Calculated properties

According to r²SCAN+rVV10, a single adatom of Ru on Mo(110) with one quarter of its top-layer sites taken by Ge (remark: the added element's arrangement is assumed) has a shortest distance to an Mo atom at the transition state of the lowest-barrier hop of 2.21 Å, a transition-state height above the clean surface's topmost atom, for the lowest-barrier hop of 1.52 Å, a q_Bader at the saddle point of the easiest hop of -0.45 e and an absolute Hirshfeld spin moment of the adatom at the saddle point of the easiest hop of 0.33 μB.